DFT results

Calculations on Br migration by the interstitial mechanism in Al3Sc in Pm-3m (at rest Br takes a site of Al and pushes that atom out, under 1 bar of Br2, as if the solution stayed dilute and no compound formed) with RPBE + harmonic transition-state theory on rescaled r²SCAN geometries and vibrations (remark: not checked against measurements; the small cell strains the saddle, raising its energy) yield a base-10 logarithm of the permeability in atoms per meter per second at 100 °C of -58.2, a base-10 logarithm of the permeability in atoms per meter per second at 400 °C of -24.5 and a base-10 logarithm of the permeability in atoms per meter per second at 800 °C of -8.8.

Calculations on the removal of one surface atom as SiF4(g) on initially clean Si(111)-(2×2) adatom–rest-atom surface after adsorption of 3.9 F atoms per nm² (1.53 nm² supercell) with r²SCAN+rVV10 (remark: not checked against measurements; an upper bound) yield a ΔE$_{rem}$ (minimum over sites found, any ligands supplied by the surface) of 3.20 eV.

Calculations on a Mg$_{Ga}$-V$_{Ga}$ pair in wurtzite GaN in P6$_3$mc (total spin moment of 2 μB in the -2 charge state and 1 μB in the -3 charge state) with HISS (remark: the pair isn't bound at some charges; from an extrapolated curve; such barriers missed their lab check, and real ones can be far lower) yield a classical barrier to hole trapping by the defect in charge state -3, from configuration-coordinate curves of 1.51 eV.

Calculations on the N$_{O}$ defect in B4 ZnO (charge state +1, 2 unpaired electrons) with PBEsol (remark: from a small supercell, whose images affect the defect strongly; sensitive to a small gap between the defect's levels) yield a longitudinal force constant Φ$_L$(N–Zn) for the 3 Zn atoms nearest to N of 6.9 eV/Å² and a spring constant along the line from nitrogen to the 4th closest zinc atom of 5.2 eV/Å².

With harmonic transition-state theory on optB88-vdW//rev-vdW-DF2, we obtain for the splitting of adsorbed SiCl$_3$F into adsorbed SiCl$_2$F and one chlorine adatom on the silicon-terminated (210) face of HfSi (axis lengths b < c < a) (remark: the same calculation in rev-vdW-DF2 missed its lab check on barriers; the saddle is mainly another motion than the bond's breaking) a log10 k$_{fwd}$ (s⁻¹) at 200 °C of 10.3, a log10 k$_{fwd}$ (s⁻¹) at 300 °C of 10.7, a log10 k$_{fwd}$ (s⁻¹) at 400 °C of 10.9, a log10 of the site-normalized backward rate constant in s⁻¹ at unit coverages, 300 °C of -8.4 and a log10 of the reactive sticking coefficient at 300 °C of -0.3.

With PBE0-D3(BJ)/SMD//B3LYP-D4, we obtain for the aqueous cleavage of the Si-Si bond of SiH2(SiH3)-SiH3 (a cluster model of silicon) by HF (4 further explicit waters, etchant at 1 mol/L, an alternative to the lowest path found, associative path) (remark: this method missed its lab check) a maximum Gibbs energy rise from the reactants or any minimum to a later transition state at 25 °C of 115.9 kJ mol⁻¹.

With PBE0-D3(BJ)//ωB97X-D3(BJ), we obtain for the homogeneous gas reaction Ta(CH$_3$O)$_5$ + CH$_3$ → Ta(CH$_3$O)$_4$(HCHO) + CH$_4$ (abstraction route) (remark: the same calculation in ωB97M-V missed its lab check on transition metals' reaction enthalpies) an enthalpy of reaction at 298 K of -51.0 kJ mol⁻¹.

With PBEsol, we obtain for the band of the bend of OH bonded to two Hf (mixed with the rock of CH3 bonded to Si; the lower in wavenumber of 2 such; 2 modes per cell) at the reacting site after the step O-H* + SiMe3(NMe2) → O-SiMe3* + HNMe2 on amorphous HfO2 with 6.7 OH per nm² (1.2 nm² cell) (remark: such values missed their lab check in r2SCAN+rVV10; one small patch, and a learned potential made the glass; the product may have lower forms) a harmonic vibrational frequency (intensity-weighted average) of 771 cm^-1.

With rev-vdW-DF2, we obtain for the band of the antisymmetric Al-O stretch of O bonded to three Al (mixed with the Al-O stretch of O bonded to Al and Mo; the higher in wavenumber of 2 such; one mode per cell) at the reacting site after the step MoO2Cl2 → MoOCl2* + O* on bare aluminum (111) substrate (1.1 nm² surface cell) (remark: not checked against measurements; the product may have lower forms) an infrared intensity per cell for polarization perpendicular to the surface of 0.8 km/mol.

Calculations on a C atom (bonded to 2 H, C and Si) of intact adsorbed (3-aminopropyl)triethoxysilane on am-Al$_2$O$_3$ with a surface OH concentration of 7.2 per nm² (adsorbate coverage of 0.45 per nm²) with r²SCAN on r²SCAN+rVV10 geometries (remark: one small patch, and a learned potential made the glass; the surface is metastable, as it has a lower form) yield a ground-state Bader charge of C of -0.73 e, a final-state partial charge on C from Bader analysis, including the charge of the core hole of -1.39 e and an increase in the adsorbate's Bader electron population with the core hole (an overestimate of the charge transfer) of 0.08.

Calculations on a Li$_{Mg}$-Ti$_{Mg}$ pair in rock-salt MgO (charge +1, atom: Li with 6 O at 2.06 to 2.25 Å, part of the defect) with r2SCAN yield a ground-state Bader charge of Li of 0.86 e.

With r²SCAN+rVV10, we obtain for a wurtzite AlN(0001) slab between two HfN(110) contacts held at equal potential (monodomain film of 8 cation layers, rocksalt HfN electrodes strained to the film lattice, sharp interfaces, layer index increasing along P) (remark: not checked against measurements) a local cation–anion polar displacement normal to the interface at cation plane 7 of 0.56 Å and a local cation–anion polar displacement normal to the interface at cation plane 8 of 0.59 Å.